With r2SCAN, we obtain for SrBaO4 in C2/m (at 8 GPa) a calculated smallest direct gap of 3.016 eV.
Calculations on Al3B2Sb5 in I-4m2 with HSE06 yield a volume of 24.4 Å³ per atom.
Calculations on Mn13Fe3 in Amm2 (+2.4% biaxial strain in the (100) plane) with HSE12 yield a net magnetic moment of 3.50 μB per atom.
Calculations on keatite (SiO2) in P43212 (+1.5% uniaxial strain along [001]) with PBEsol (remark: doubtful) yield a hole mass (harmonic mean over directions) of 2.888 m_e.
With PET-OMAD-S (machine-learned potential), we obtain for a sheet of HfZrTi2Se8 (-0.5% uniaxial strain in its plane, at right angles to a shortest lattice vector) an energy relative to the unstrained cell of 0.152 meV/atom and a uniaxial stress, positive in tension of -0.281 N/m.
Calculations on C8H12N4 in P-1 (at 1 GPa) with r2SCAN+D3(BJ) yield a longest distance from C to its first shell of neighbours of 1.529 Å and a change in volume of -7.793 %.
Calculations on Co2RuSi2 in R3m with PET-OMat-S (machine-learned potential) yield a lowest optical phonon at the zone centre (negative if imaginary) of 140.3 cm⁻¹.
Calculations on HfZrV2Se8 in P2/m (at 1 GPa) with r2SCAN+D3(BJ) yield a lattice constant a of 6.166 Å, a lattice constant b of 3.646 Å, a lattice constant c of 11.83 Å, a density of 6.266 g/cm³ and a mean distance to the nearest neighbour of 2.567 Å.
Calculations on Hf2ZrNbS8 in P3m1 (+0.8% uniaxial strain along [1-100]) with r2SCAN+D3(BJ) yield a density of states within about 0.4 eV of the Fermi level of 0.214 states/eV per atom, an energy relative to the unstrained cell of 0.572 meV/atom and a uniaxial stress, positive in tension of 1.149 GPa.
Calculations on Bi3Ca7O2 in I4/mmm (+0.8% biaxial strain in the (001) plane) with PET-OMat-S (machine-learned potential) yield an energy relative to the unstrained cell of 0.790 meV/atom and a mean in-plane stress, positive in tension of 0.607 GPa.
With PBEsol, we obtain for Al2Ga2Lu in I4/mmm a volume of 18.2 Å³ per atom.
Calculations on Mn2Ta2CSi2 in I4/mmm with HSEsol (remark: doubtful) yield a lowest optical phonon at the zone centre (negative if imaginary) of 106.3 cm⁻¹.